DFT (r2SCAN) predicts that K3VO3(O2) [Cm] has a bulk modulus K of 36 GPa.
the RPA on formation and cohesion (on r2SCAN's orbitals) gives Ta₃S₂ (tantalum sulfide) [Aem2, No. 39] a compound formation energy from RPA total energies of -0.85 eV per atom and a cohesive energy E_coh from ACFDT-RPA of 6.79 eV per atom.
DFT-PBEsol gives Co₃Ge₂ (cobalt germanide) [Pnma, No. 62] a bulk modulus K of 205 GPa.
DFT (r2SCAN) gives Ba2 K1 O5 P1 [I4/mcm, No. 140] a calculated density of 4.68 g/cm^3, a decomposition energy ΔEd (compound minus competing phases) of 45 meV/atom and a cohesion energy of 5.32 eV per atom.
DFT (r2SCAN) gives C1 O1 Zr6 [R32, No. 155] a shear elastic modulus of 60 GPa and an E-modulus of 155 GPa.
r2SCAN+rVV10 predicts that NH₄Mo₅S₁₀·2NH₃ [Pm, No. 6] has a surface energy of the most stable facet and termination of 0.13 J m⁻² and an electron work function for the energetically most favorable surface orientation and termination of 1.97 eV.
r2SCAN+rVV10 predicts that Co3 Ge3 Ir1 Sb6 Se3 [R3̄, No. 148] has a calculated electronic band gap of 0.57 eV.
DFT (r2SCAN) predicts that the (0001) face of Cd₂Al₂C (cadmium aluminum carbide) [R3̄m, No. 166] has a surface energy of 0.86 J m⁻².